Calculated properties

formula & symmetry & system & theory & remark & result \\
\hline
Ca3 O1 Si1 & Imma, No. 74 & Cr at the Ca position (11-fold site), 1 in every 18 substituted & HSE06 & - & energy of substitution 2.0 eV \\
(110)-oriented Cu2 Hf1 surface & I4/mmm, No. 139 & film 9.2 angstroms in thickness & LDA & - & N(E) within ~0.2 eV of E_F 0.471 states/eV per atom \\
Nb2 Re1 Se8 W1 & Pmm2, No. 25 & neutral Se vacancy (site 3 of 4), 24-atom supercell & HSE12 & - & M_tot per cell 4 μB; maximum local spin moment 0.654 μB \\
MgBe2N2 & P-3m1 & (10-11) surface, 6.8 Å film & PBEsol & - & ionisation energy 4.2 eV \\
(001)-oriented F2 H1 Na1 surface & Pnnm, No. 58 & film 8.6 angstroms in thickness & SCAN & - & calculated VBM–CBM gap 7.4 eV \\
ordered In0.2Al0.8P0.8As0.2 & R3m, No. 160 & neutral As vacancy, pure-element reservoirs, 40-atom supercell & SevenNet-l3i5 (machine-learned potential) & - & ΔE_f 3.8 eV \\
Mg1 Na1 O2 Rb1 & - & (001) slab, ~9 Å thick, indexed on the ordered crystal's axes, outermost Rb replaced by Tl & rVV10 & - & ionisation energy 4.1 eV \\
Al1 Sc2 Si2 & P4/mbm, No. 127 & - & HSE06 & - & N(E) within ~0.4 eV of E_F 0.284 states/eV per atom \\
(11-20)-oriented Ba1 O1 S1 Zn1 surface & P3m1, No. 156 & film 4.0 angstroms in thickness & HSE06 & - & E_surf 0.4 J m-2 \\
Li1 Mg1 Pd1 Sn1 & F-43m, No. 216 & - & PET-MAD-S 1.6 (machine-learned potential) & - & formation energy per atom -0.6 eV per atom \\
monoclinic LaTaO4 & P2_1/c, No. 14 & Sc at the Ta position, 1 in every 4 substituted & mBEEF & - & M_tot per cell 2 μB; maximum local spin moment 0.617 μB \\
ordered W1.5Mo0.5C & P2/m, No. 10 & neutral C vacancy (site 3 of 4), pure-element reservoirs, 36-atom supercell & HSE06 & doubtful: it includes the strain energy of another functional's geometry & ΔE_f 0.8 eV \\
Pd5Au2Te & I4/mmm & (100) surface, 10.2 Å film & r2SCAN & - & N(E) within ~0.2 eV of E_F 0.673 states/eV per atom \\
Ca1 Ru1 Zn1 & C2/m, No. 12 & Zr at the Ca position, 1 in every 12 substituted & r2SCAN+SOC & doubtful: it includes the strain energy of another functional's geometry & energy of substitution -0.1 eV \\
ordered Zr0.5Ti0.5Te2 & P2/m, No. 10 & Bi at the Te position (next to 1 Ti and 2 Zr), 1 in every 16 substituted & r2SCAN+D3(BJ) & - & N(E) within ~0.4 eV of E_F 0.408 states/eV per atom \\
Co6 Cu1 Ti5 & C2/m, No. 12 & neutral Co vacancy (14-fold site), 24-atom supercell & r2SCAN & - & N(E) within ~0.4 eV of E_F 0.749 states/eV per atom \\
(10-10)-oriented Au4 Mg3 Y2 surface & P-3m1, No. 164 & film 8.2 angstroms in thickness & MS0 & doubtful: it includes the strain energy of another functional's geometry & E_surf 1.1 J m-2 \\
CsAgBr2 & - & (100) film, about 10 Å thick & PBEsol+D3(BJ) & - & ionisation energy 5.3 eV \\
(010)-oriented Au1 K1 Se1 surface & Cmcm, No. 63 & film 12.2 angstroms in thickness & HSE06 & - & E_surf 0.2 J m-2 \\
PtNiAl2 & I-4m2 & neutral Al-on-Pt antisite, 36-atom cell & LDA & - & N(E) within ~0.4 eV of E_F 0.230 states/eV per atom \\
Co2Ni3PtSi6 & Pm & - & PET-OMat-S (machine-learned potential) & - & compression modulus 183 GPa \\
(001)-oriented Al1 Pt1 Sc1 surface & Pnma, No. 62 & film 3.8 angstroms in thickness & HSE06 & doubtful: it includes the strain energy of another functional's geometry & E_surf 1.6 J m-2 \\
(0001)-oriented Li2 Si1 Zn1 surface & P6_3/mmc, No. 194 & film 12.2 angstroms in thickness & MS-PBEl & - & N(E) within ~0.2 eV of E_F 0.088 states/eV per atom \\
As4 Be1 Mg1 Si2 & I-4, No. 82 & Ga at the Si position (site 2 of 2), 1 in every 10 substituted & HSE06 & doubtful: it includes the strain energy of another functional's geometry & energy of substitution 0.4 eV \\
(100)-oriented Ge2 Ir1 La1 Mg1 surface & I-4m2, No. 119 & film 6.2 angstroms in thickness & optB86b-vdW & - & work function 3.8 eV \\
ordered CuIn0.5Al0.5SSe & C2, No. 5 & P at the Se position, 1 in every 10 substituted & r2SCAN & - & cell length a 7.814 Å; b 11.06 Å; unit cell dimension c 5.541 Å; mean dopant–neighbour distance over the 4 closest atoms 2.311 Å; relative change in mean atomic volume -0.516 % \\
Hf1 O4 Sn1 & Pmn2_1, No. 31 & In at the Hf position, 1 in every 4 substituted & LAK & doubtful: a missing or small moment may come from starting with too little spin, or none & calculated largest energy gap near the Fermi level 3.250 eV \\
Sr2Ag4GaSn3 & C222 & La substituting for Sr, 1 in 6 & r2SCAN & doubtful: the k-mesh, or the interpolation on it, may be too coarse & cell length a 6.438 Å; b 6.453 Å; unit cell dimension c 11.74 Å; relative change in mean atomic volume -0.639 % \\
(10-10)-oriented As2 Ir1 Sc6 surface & P-62m, No. 189 & film 12.6 angstroms in thickness & HSE12s & - & N(E) within ~0.2 eV of E_F 0.751 states/eV per atom \\
C1 N4 Zr5 & Immm, No. 71 & - & HSE06 & - & calculated VBM–CBM gap 0.0 eV \\
ordered Zr0.2Ti0.8Fe & P4/mmm, No. 123 & - & r2SCAN & - & cell length a 2.981 Å; unit cell dimension c 14.95 Å \\
GdAlO3 perovskite & - & Cd at the Al position, 1 in every 8 substituted & PET-OMat-S+D3(BJ) (machine-learned potential) & - & energy of substitution 7.4 eV \\